| crystal | space group | case | theory | remark | result |
|---|---|---|---|---|---|
| monoclinic Al7BN8 | Cm, no. 8 | Ba_{Al}, an ordered alloy, on the 4b site with 4 N neighbours at a mean 1.90 Å | r2SCAN with HSE06 band edges | a lower state may be missing; this method missed its lab check | upper limit of the stable charge-state range 3 e; minimum stable charge q_min -1 e |
| H2O adsorbed on Al/Co-terminated CoAl(110) precovered with 6.6 AlCl per nm² | - | 0.91 nm² cell | optB88-vdW//rev-vdW-DF2 | the same calculation in rev-vdW-DF2 missed its lab check on clean surfaces; an adsorbed state may be short-lived | E_ads (negative if bound) -0.37 eV; E_ads − E_ads(clean surface), positive if weaker 0.10 eV |
| adsorbate-free Mo(110) | - | surface Mo atom (bonded to 10 Mo, and to 2 C of the adsorbate; 0.1 Å above the adsorbate-free surface's top heavy atom; one of 2 alike) beside intact adsorbed C2H2, coverage 0.89 per nm² | RPBE ΔSCF on r2SCAN+rVV10 geometries | - | BE(Mo 3d5/2) relative to the Fermi edge with single-line experimental calibration 227.85 eV; XPS chemical shift of Mo 3d5/2 from the substrate component -0.05 eV |
| aminated monoclinic HfO2(001) slab with 3.8 NH2 and 3.8 OH per nm², both in bridge sites | - | C atom (in CO2; bonded to 2 O, and to N of the surface) of reacted CO2 (turned into CH2NO2 (with NH2 from the slab, on Hf)), coverage 0.95 per nm² | r2SCAN on r2SCAN+rVV10 geometries | the surface is metastable, as it has a lower form; other products may be lower; less sure, as electrons probably drifted into a level that the hole pulls down | q_Bader(C) with the core hole (hole charge included) 0.78 e; core-hole-induced increase in the adsorbate's Bader electron count (overestimates CT) 1.00 |
| α-quartz SiO2 | P3221 | Al on Si's site next to interstitial F, net spin 1 μB at charge +1 and 0 μB at charge 0 | DFT-r2SCAN | the same atoms are lower as another defect; one charge would lose its carrier to a band; depends on the cell's size; from an extrapolated curve; such values missed their lab check | relaxation energy in charge state +1, from the equilibrium geometry of charge state 0 0.40 eV; Huang–Rhys factor on the q = +1 potential energy surface, starting from the q = 0 structure 5.7 |
| elementary step N(CH3)2* → CH3N* + CH3* on the Al-terminated D0₂₃-ZrAl3(110) slab | - | - | rev-vdW-DF2 | not checked against measurements | ΔE_r (each adsorbed species calculated separately) -0.10 eV |
| Ru substituting for Al at the Σ5 (310)[001] symmetric tilt grain boundary in θ-CuAl2 | - | 1.1 solute atoms per nm² | DFT-PBEsol | not checked against measurements; may include another fault beside the boundary | segregation energy relative to the equivalent site in bulk CuAl2 (negative if bound), most stable site -0.71 eV |
| a shorted capacitor of wurtzite Al0.75Y0.25N (0001) between Hf-ended HfN(111) electrodes | - | 8 cation planes thick, ordered alloy with zigzag chains of the rarer cation, rock-salt HfN strained to fit the film, abrupt single-domain model | RPBE on r2SCAN+rVV10 geometries | the same calculation in r2SCAN+rVV10 missed its lab check; includes any change in the interface's bonding | change in electron barrier height on polarisation reversal (pointing away from the electrode minus towards it) -0.49 eV |